DFT results

According to r²SCAN, CaY5Ru4 (space group P4/mmm) has a colour CIELAB (L*) of 74, a colour CIELAB (a*) of 1, a colour CIELAB (b*) of 10 and a colour CIELAB (C*) of 10. According to HSE, MnGaMoO6 (space group P42nm) has a sizes of the largest moments within atomic spheres (Mn) of 2.76 μB and a sizes of the largest moments within atomic spheres (Mo) of 0.52 μB. At the r²SCAN level, Ca6Cu2Al (space group Immm) shows an interband ε2 (3 eV) of 4.4 and an interband ε2 (5 eV) of 3.0. At the HSE level, C14H18Cl2N2Pd (space group P-1) shows a calculated band gap of 4.10 eV.